YZr4Ru5 (P4/mmm) by r²SCAN → nearest neighbours (Zr–Ru) 2.75 Å, nearest neighbours (Y–Ru) 2.98 Å